| Compound | Space group | Functional | Remark | Result |
|---|---|---|---|---|
| BiCdO2I | #38 | r2SCAN+D4 | - | frequency of the most intense infrared-active mode 292 cm⁻¹; integrated molar absorption coefficient of the strongest IR line 1544 km/mol per formula unit; total IR intensity per unit volume 34.11 km/mol per Å³; maximum phonon frequency ω_max at the Gamma point (no NAC) 457 cm⁻¹ |
| Rb2MgSiS4 | #121 | r2SCAN+rVV10 | with a line 90% as strong at 352 cm⁻¹ | frequency of the most intense infrared-active mode 486 cm⁻¹ |